Computed values

r2SCAN + a Boltzmann-Landauer line model run on polycrystalline CsCl-type IrAl interconnect line with a 1 nm nonconducting liner, aspect ratio of 2, T = 295 K, totally diffuse walls, grain length matching line width (remark: not checked against measurements; some of the line model's inputs missed their lab checks; the comparison may favor copper; the functionals differ widely on the bulk resistivity; the grain boundaries' resistance may not be converged) finished: ratio of its resistance to that of a Cu line with a 1 nm liner (10 nm wide trench) = 13.7, ratio of its resistance to that of a Cu line with a 1 nm liner (20 nm wide trench) = 11.7, ratio of its resistance to that of a Cu line with a 1 nm liner (50 nm wide trench) = 8.60
r2SCAN + a Boltzmann-Landauer line model run on polycrystalline CsCl-type NiAl interconnect line with no liner, aspect ratio of 2, T = 295 K, totally diffuse walls, grain length matching line width (remark: not checked against measurements; some of the line model's inputs missed their lab checks; the comparison may favor copper; the grain boundaries' resistance may not be converged; the grain boundaries' resistance may depend on the cell) finished: ratio of its resistance to that of a Cu line with a 1 nm liner (10 nm wide trench) = 1.50, ratio of its resistance to that of a Cu line with a 1 nm liner (20 nm wide trench) = 2.03, ratio of its resistance to that of a Cu line with a 1 nm liner (50 nm wide trench) = 2.55
r2SCAN + a Boltzmann-Landauer line model run on polycrystalline C11b WSi2 interconnect line with a 1 nm nonconducting liner, aspect ratio of 2, T = 295 K, totally diffuse walls, grain length matching line width (remark: not checked against measurements; some of the line model's inputs missed their lab checks; the comparison may favor copper; the grain boundaries' resistance may depend on the cell; the grain boundaries' resistance may not be converged; another form of a grain boundary would change it) finished: ratio of its resistance to that of a Cu line with a 1 nm liner (10 nm wide trench) = 29.7, ratio of its resistance to that of a Cu line with a 1 nm liner (20 nm wide trench) = 25.4, ratio of its resistance to that of a Cu line with a 1 nm liner (50 nm wide trench) = 19.0